First-principles data

| compound | symmetry | system | theory | remark | result |
|---|---|---|---|---|---|
| tetragonal lutetium zirconium nitride (LuZrN2) | P4/mmm | - | r2SCAN | - | Debye characteristic temperature from elastic data 590.9 K |
| monoclinic bismuth selenide (BiSe2) | C2/m | +1.5% isotropic strain within the (001) plane | GFN1-xTB (tight binding) | - | energy relative to the unstrained structure 4.677 meV per atom; direction-averaged in-plane stress σ_ip (positive for tension) 2.074 GPa |
| Mg3Hg5S7Se | P3m1 | - | PET-OMat-S (machine-learned potential) | - | G_H 17.00 GPa; Young's modulus E in the Hill approximation 45.79 GPa; stiffness matrix element C11 73.90 GPa; stiffness matrix element C12 42.15 GPa; stiffness matrix element C13 34.17 GPa; stiffness matrix element C33 80.73 GPa |
| CaBiF6 | C2/m | - | LDA | - | volume per atom 14 A^3/atom |
| trigonal ZrTiS2Se2 | P-3m1 | - | rVV10 | without LO-TO splitting | ω_max(Γ) 311 cm⁻¹ |
| MgPb3Se4 | P-43m | - | HSE06 | - | computed band gap E_g 1.4 eV |
| monoclinic iridium tin telluride (IrSnTe4) | P2/m | - | r2SCAN+rVV10 | - | Debye characteristic temperature from elastic data 200.9 K |
| hexagonal molybdenum rhenium selenide (MoReSe4) | P-6m2 | - | r2SCAN | - | density of states N(E) averaged over approximately E_F ± 0.2 eV 0.373 states/eV per atom; spin polarization near the Fermi level 78.91 %; largest local magnetic moment (spin contribution) 0.916 μ_B |